PBEsol predicts that BaYbCu2Se2F2 (P4mm, no. 99) (at the lattice parameters of BaEuCu2Se2F2) (remark: doubtful: the pseudopotential, basis or grid may have caused an error) has an average Yb-site bond length (4 nearest neighbors) of 2.299 angstrom.